{"formula": "silicon (100) surface in the 2×1 reconstruction with one bromine atom bonded to each dimer atom", "case": "Mo atom (in Cl2MoO2; bonded to 2 O and 2 Cl, and to Br of the surface) of reacted MoO2Cl2 (turned into BrCl2MoO2 (with Br from the slab, on Si)), adsorbed at an areal density of 0.85/nm²", "xc": "r2SCAN ΔSCF on r2SCAN+rVV10 geometries", "remark": "not checked against measurements; other products may be lower; less sure, as electrons probably drifted into a level that the hole pulls down; less sure for a transition metal in a compound", "Mo 3d5/2 core-level shift (CLS) referenced to Mo with 2 O and 2 Cl neighbors in the free MoO2Cl2 molecule [eV]": -2.98, "electronic relaxation component of the Mo 3d5/2 core-electron binding energy (CEBE) shift from Mo coordinated by 2 O and 2 Cl in gas-phase MoO2Cl2 [eV]": -3.53}
{"formula": "clean Nb(110) surface", "case": "Mo atom (in Cl4Mo; bonded to 4 Cl, and to 4 Nb of the surface) of the adsorbed product of the step MoCl5 → MoCl4* + Cl*, adsorbed at an areal density of 0.81/nm²", "xc": "r2SCAN ΔSCF on r2SCAN+rVV10 geometries", "remark": "not checked against measurements; the product may have lower forms; less sure for a transition metal in a compound", "vacuum-referenced Mo 3d5/2 binding-energy shift from Mo bonded to 6 C in gas-phase molybdenum hexacarbonyl (using the adsorbate-free surface's work function) [eV]": -2.89, "initial-state part of the Mo 3d5/2 shift (relative to Mo bonded to 6 C in gaseous hexacarbonylmolybdenum, after adding the adsorbate-free surface's work function) [eV]": 0.18, "final-state (screening) part of the Mo 3d5/2 shift (relative to Mo bonded to 6 C in gaseous hexacarbonylmolybdenum, after adding the adsorbate-free surface's work function) [eV]": -3.07}
{"formula": "bare hexagonal La2O3(0001)", "case": "Mo atom (bonded to 2 O and 2 Cl, and to O of the surface) of intact adsorbed MoO2Cl2, coverage 0.83 per nm²", "xc": "PBEsol ΔSCF on r2SCAN+rVV10 geometries", "remark": "not checked against measurements; a little less sure, as it converged slowly; less sure for a transition metal in a compound", "Mo 3d5/2 core-level shift (CLS) referenced to Mo with 2 O and 2 Cl neighbors in the free MoO2Cl2 molecule [eV]": -2.66}